With HSE, we obtain for P on Si's site near the interface of SiO2 on the polar faces of 4H-SiC (2.3 Å into the amorphous SiO2 from interface 2, the C face, (000-1), of 4H-SiC against SiO2, at a site bonded to 1 C + 3 O) (remark: one site in one model) a net spin magnetic moment in charge state 0 of 1 μ_B, a distance from the P atom to its nearest bonded neighbor, O, in the 0 charge state of 1.611 angstrom, a net atomic charge on the P atom from IAO population analysis, charge state 0 of 1.32 e and a Hirshfeld spin moment of the C atom carrying the most spin, charge state 0 of 0.59 μ_B.
With HSE, we obtain for interstitial-type Cu defect near the boundary of non-crystalline Al$_2$O$_3$ on non-crystalline InGaZn$_4$O$_7$ (within amorphous Al$_2$O$_3$, 1.8 Å off interface 1, attached to 4 O in charge state q = +3, to 4 O in charge state q = +1) (remark: one site in one model) a net spin magnetic moment in charge state +1 of 0.00 μ_B, a distance from the Cu atom to its nearest bonded neighbor, O, in the +1 charge state of 1.919 angstrom and a net atomic charge on the Cu atom from IAO population analysis, charge state +1 of 0.83 e.
With HSE, we obtain for a Si vacancy near the interface of Al2O3 on Si(001) (4.6 Å into the Si from interface 1, the upper (001) face of Si against Al2O3, at a site bonded to 4 Si) (remark: one site in one model) a net spin magnetic moment in charge state +1 of 1 μ_B, a minimum silicon–silicon separation across the vacancy in the +1 charge state of 2.76 angstrom and a Hirshfeld spin moment of the Si atom carrying the most spin, charge state +1 of 0.47 μ_B.
Calculations on copper on the gallium site with added hydrogen near the interface of a-HfO$_2$ on a-InGaZnO$_4$ (3.1 Å from interface 1 on the amorphous InGaZnO$_4$ side) with HSE (remark: one site in one model) yield a net spin magnetic moment in charge state +1 of 0.00 μ_B.